Q: What does SCAN give for Ca₂LaScCu₂Se₆ (space group Pm, #6) (remark: doubtful: it includes the strain energy of another functional's geometry)?
A: The heat of formation is -1.6 eV atom⁻¹.

Q: What does r2SCAN give for Mg2Hg3Se5 (space group I-4m2)?
A: The heat of formation is -0.7 eV atom⁻¹.

Q: What does LDA give for Mg₂ZrTiO₆ (space group R3, #146) (+2.4% biaxial strain in the (11-20) plane)?
A: The calculated minimum direct band gap is 3.447 eV.

Task: estimate the BEEF-vdW result for Cu2HgGeSe3Te (space group Cm).
Answer: density of electronic states g(E) within roughly 0.4 eV on either side of the Fermi level 0.152 states/eV per atom

Task: estimate the HSE06+D3 result for C₂I₄O₂Pt₂ (space group C2/c, #15) (at 6 GPa).
Answer: maximum first-shell C–neighbour separation r_max 1.137 Å and (V − V0)/V0 -26.95 %

Q: What does PBEsol give for U2N2Se (space group P-3m1)?
A: The density of electronic states g(E) within roughly 0.2 eV on either side of the Fermi level is 1.896 states/eV per atom, the spin polarization P close to the Fermi level is 56.53 % and the largest on-site spin moment is 1.237 μ_B.
As measured, it has an ordered moment of 2.2 μB (for U, 4.2 K).

Task: estimate the HSE06 result for Ta₃Zr₂Fe₂ (space group C2/m, #12) (-1.2% biaxial strain in the (001) plane).
Answer: density of electronic states g(E) within roughly 0.2 eV on either side of the Fermi level 0.534 states/eV per atom, strain energy per atom 4.050 meV/atom and ⟨σ∥⟩ (tension positive) -3.277 GPa

Task: estimate the LAK result for SnAsO₄ (space group I4̄m2, #119).
Answer: density of electronic states g(E) within roughly 0.2 eV on either side of the Fermi level 0.128 states/eV per atom

Q: What does PBEsol give for Al₂SSe₂ (space group Cc, #9)?
A: The mean distance d_avg of the 4 nearest atoms from the Al site is 2.375 Å.

Task: estimate the r2SCAN+rVV10 result for Sn₃PtS₆Se₂ (space group C2/m, #12) (remark: doubtful).
Answer: hole effective mass (harmonic mean over directions) 0.846 m₀

Q: What does r2SCAN give for ZnNbF₆ (space group Fm3̄m, #225) (-1% biaxial strain in the (001) plane) (remark: doubtful: the average over energy may be far from the value at the Fermi level itself, and can even change the other way)?
A: The density of electronic states g(E) within roughly 0.2 eV on either side of the Fermi level is 1.849 states/eV per atom.

Task: estimate the r2SCAN+rVV10 result for MnSbS₂Br (space group C2/m, #12) (-1% biaxial strain in the (001) plane).
Answer: net magnetization 1.0 μB per atom